Calculated properties

[HSE06-D3(BJ)//r²SCAN+rVV10] OH-terminated amorphous SiO2 (4.1 OH nm⁻²), tetrakis(dimethylamido)hafnium adsorbed on a full inhibitor layer of butylphosphonic acid (bound by BuPO3H2 + OH* → PC4H10O3* + H2O; 3.4 per nm²), lateral cell area: 1.45 nm² (remark: not checked against measurements; one patch of a glass that a learned potential made; the slab has a lower form): adsorption energy for molecular (undissociated) adsorption, negative if favorable = -0.83 eV
[HSE06-D3(BJ)//r²SCAN+rVV10] OH-terminated amorphous HfO2 (6.7 OH nm⁻²), dichlorobis(cyclopentadienyl)hafnium adsorbed on a full inhibitor layer of aniline (bound by aniline + OH* → C6H6N* + H2O; 4.2 per nm²), lateral cell area: 1.19 nm² (remark: not checked against measurements; one patch of a glass that a learned potential made): adsorption energy for molecular (undissociated) adsorption, negative if favorable = -0.79 eV
[r²SCAN+rVV10] OH-passivated 4H-SiC(0001) (one Si–OH bond per topmost Si), tetrakis(dimethylamido)hafnium adsorbed, lateral cell area: 0.98 nm² (remark: not checked against measurements; on the hexagonally stacked one of this polytype's two terraces): adsorption energy for molecular (undissociated) adsorption, negative if favorable = -0.90 eV
[rev-vdW-DF2//r²SCAN+rVV10] bare copper(111), SiH4 adsorbed, lateral cell area: 0.88 nm² (remark: this method missed its lab check on desorption): adsorption energy for molecular (undissociated) adsorption, negative if favorable = -0.22 eV
[optB88-vdW//r²SCAN+rVV10] amorphous Si3N4 surface with 4.3 NH2 nm⁻² and 4.3 NH nm⁻², pyridine adsorbed, lateral cell area: 1.16 nm² (remark: not checked against measurements; one patch of a glass that a learned potential made; the slab has a lower form): adsorption energy for molecular (undissociated) adsorption, negative if favorable = -0.75 eV
[rev-vdW-DF2//r²SCAN+rVV10] bare ruthenium(0001), tricarbonyl(trimethylenemethane)ruthenium adsorbed on a full inhibitor layer of methanethiol (bound by MeSH → CH3S* + ½ H2; 6.3 per nm²), lateral cell area: 1.57 nm² (remark: not checked against measurements): adsorption energy for molecular (undissociated) adsorption, negative if favorable = -0.29 eV
[r²SCAN+rVV10] bare tungsten(110), MoCl5 adsorbed on a full inhibitor layer of butanoic acid (bound by nPrCOOH → C4H7O* + O* + ½ H2; 4.0 per nm²), lateral cell area: 1.48 nm² (remark: not checked against measurements): adsorption energy for molecular (undissociated) adsorption, negative if favorable = -1.86 eV
[RPBE//r²SCAN+rVV10] bare molybdenum(110), bis(dimethylamino)dimethylsilane adsorbed, lateral cell area: 1.12 nm² (remark: not checked against measurements; crowded by its periodic images): adsorption energy for molecular (undissociated) adsorption, negative if favorable = 0.84 eV